monoclinic CaK2I4 [C2/m]; DFT-PBEsol; avg. NN distance at the K site (8 neighbors): 3.641 Å